First-principles data

With rev-vdW-DF2, we obtain for trigonal HfTi₄S₁₀ (space group P-3m1, No. 164) a formation energy from the elements of -1.5 eV per atom.
With r²SCAN, we obtain for rhombohedral Ti₂Mo₃ (space group R-3m, No. 166) (lattice fixed to that of V₂Mo₃) a mean nearest-neighbor separation of 2.618 angstrom and a Ti-site bond length averaged over the 14 nearest neighbours of 2.844 angstrom.
Calculations on hexagonal Ni₆In₂SnSb (space group P-6m2, No. 187) with HSE yield a computed energy band gap of 0.0 eV.
With SevenNet-0 (machine-learned potential), we obtain for trigonal SrAlGeH (space group P3m1, No. 156) (biaxial ε∥ = +1%, (10-10) plane) a strain energy of 0.735 meV per atom and a direction-averaged in-plane stress σip (positive for tension) of 0.586 GPa.
With HSE, we obtain for triclinic Zr₃TiTa₆Si₈ (space group P1, No. 1) a density of states within about 0.4 eV of the Fermi energy of 0.285 states/eV per atom.
With r²SCAN, we obtain for WTeO6 (space group P6/mmm) a ΔE relative to the Cmmm configuration of 14.93 meV per atom.
With GGA-PBEsol, we obtain for monoclinic Au₅CoCu₄Bi₂ (space group Cm, No. 8) (lattice fixed to that of Ni₅CoCu₄Bi₂) a mean nearest-neighbor separation of 2.489 angstrom and an avg. 1NN shell distance (Au site) of 2.643 angstrom.
With rVV10, we obtain for triclinic C₁₂H₁₂Cl₄AuN₂ (space group P-1, No. 2) (under 1.5 GPa) a cell volume per atom of 11 Å^3/atom.
Calculations on Ti2BN (space group Cmcm) (-1.5% uniaxial strain along [010]) with r²SCAN yield a maximum distance from Ti to its first-shell neighbors of 2.185 angstrom and an average transverse strain of 0.368 %.
With GW (G0W0@r²SCAN), we obtain for orthorhombic C₆H₆O₇ (space group P2₁2₁2₁, No. 19) (under 1 GPa) a computed min. direct gap of 7.981 eV.
With r²SCAN, we obtain for Sn2CoNi9 (space group P4/mmm) a net spin moment of 0.4 Bohr magnetons per atom.
Calculations on tetragonal NbCo₄Al₃ (space group I4/mmm, No. 139) (biaxial ε∥ = -2%, (001) plane) with r²SCAN yield a unit-cell edge length a of 4.020 angstrom, a lattice constant c of 12.01 angstrom, a calculated density of 7.012 g/cm^3, a mean nearest-neighbor separation of 2.490 angstrom, a shortest Nb–X distance (X in the first shell) of 2.529 angstrom and a maximum distance from Nb to its first-shell neighbors of 2.529 angstrom.
Calculations on orthorhombic Zn₄SeSTe₂ (space group Aem2, No. 39) with optPBE-vdW yield a formation energy from the elements of -0.6 eV per atom.
With r²SCAN, we obtain for orthorhombic Ga₂Al₃PAs₄ (space group Imm2, No. 44) a harmonic average of the effective mass of holes over crystal directions of 0.232 m0.
With GGA-PBEsol, we obtain for monoclinic Ca₂LaAsO₆ (space group P2₁/c, No. 14) a cell volume per atom of 13 Å^3/atom.
With GGA-PBEsol, we obtain for NaYO2 (space group P63/mmc) (at 10 GPa) a unit-cell edge length a of 3.296 angstrom, a lattice constant c of 10.72 angstrom, a calculated density of 4.738 g/cm^3, a mean nearest-neighbor separation of 2.282 angstrom and a Na-site bond length averaged over the 6 nearest neighbours of 2.431 angstrom.
Calculations on tetragonal Zr₃GeO₈ (space group I-42m, No. 121) (strained +1.2% in shear between [001] and [110]) with GGA-PBEsol yield a strain energy of 0.160 meV per atom and a shearing stress of 0.389 GPa.
With GGA-PBEsol, we obtain for monoclinic RbSeO₂F (space group P2₁/m, No. 11) (remark: doubtful) a harmonic average of the effective mass of holes over crystal directions of 3.613 m0.
With BEEF-vdW, we obtain for Mo2CrSi6 (space group C222) a formation energy from the elements of -0.4 eV per atom.
Calculations on orthorhombic ZnGaSnAs₃ (space group Imm2, No. 44) with r²SCAN yield a Hill-averaged shear modulus GH of 37.73 GPa, a Hill Young's modulus EH of 94.69 GPa, a Hill-averaged Poisson ratio of 0.255, a polycrystalline longitudinal sound velocity of 4.609 km/s and a shear sound speed (polycrystalline) of 2.643 km/s.
With SevenNet-0 (machine-learned potential), we obtain for cubic Li₂CdGe (space group Fm-3m, No. 225) a stiffness matrix element C11 of 41.12 GPa, a stiffness matrix element C12 of 45.78 GPa and a stiffness matrix element C44 of 24.65 GPa.
Calculations on rhombohedral SnGeO₃ (space group R-3, No. 148) (uniaxial [11-20] strain of +2%, laterally clamped) with r²SCAN+rVV10 yield a harmonic average of the effective mass of holes over crystal directions of 0.515 m0, a strain energy of 3.321 meV per atom and a σ_uniaxial (tensile > 0) of 4.029 GPa.
With AM05, we obtain for orthorhombic Cu₂CdSnSe₃Te (space group Amm2, No. 38) (remark: doubtful: it includes the strain energy of another functional's geometry) a ΔE relative to the Cm configuration of 5.449 meV per atom.
With r²SCAN+SOC, we obtain for BaFeSeO6 (space group P312) a largest atomic spin magnetic moment of 1.788 μ_B and a maximum absolute site-resolved orbital moment m_orb of 0.006 μ_B.
Calculations on tetragonal MnFeNi₄Ga₂ (space group P4/mmm, No. 123) (+2% uniaxial deformation along [001]) with HISS (remark: doubtful: it relaxed to a cell whose proportions differ from the given one's by over 8%) yield a density of states within about 0.2 eV of the Fermi energy of 0.186 states/eV per atom, a spin polarization P close to the Fermi level of 25.84 %, a largest atomic spin magnetic moment of 4.197 μ_B, a strain energy of 1.761 meV per atom and a σ_uniaxial (tensile > 0) of 2.640 GPa.
Calculations on rhombohedral Y₇LuC₃N (space group R3m, No. 160) (under 3 GPa) with r²SCAN yield a cell volume per atom of 21 Å^3/atom.
With SevenNet-0 (machine-learned potential), we obtain for rhombohedral AuInSn (space group R3m, No. 160) a cell volume per atom of 25 Å^3/atom.
Calculations on HfV2N (space group Cmmm) with SevenNet-l3i5 (machine-learned potential) (remark: doubtful: the cell is unstable against strain in DFT) yield a bulk modulus B of 159 GPa.
Calculations on tetragonal CaTaNO₂ (space group P4/mmm, No. 123) with GGA-PBEsol yield an effective mass of electrons of 0.36 m0.
Calculations on C3H3IN2O3 (space group P21/m) with HSE06+D3 yield a calculated density of 2.493 g/cm^3, a mean nearest-neighbor separation of 1.287 angstrom, a unit-cell edge length a of 7.003 angstrom, a cell length b of 6.704 angstrom, a lattice constant c of 7.209 angstrom and a β (conventional cell) of 107.7 degrees.
With SCAN, we obtain for Mn2B (space group I4/mcm) (at 2 GPa) a density of states within about 0.2 eV of the Fermi energy of 0.772 states/eV per atom.
Calculations on Cr3Al4In4 (space group Cm) with r²SCAN (remark: not the ground state) yield a computed energy band gap of 0.0 eV.